Calculated properties

* tetragonal Sn$_{4}$IrPd$_{3}$La$_{2}$ (P$\bar{4}$m2, no. 115), neutral lanthanum vacancy, 30 atoms/cell: r2SCAN meta-GGA DOS near E$_{F}$ (about ±0.4 eV) 0.537 states/eV per atom
* Mg3Ir2PtIn3 (P-62m), (10-10) surface, 6.6 Å film: r2SCAN meta-GGA (remark: doubtful) WF 4.24 eV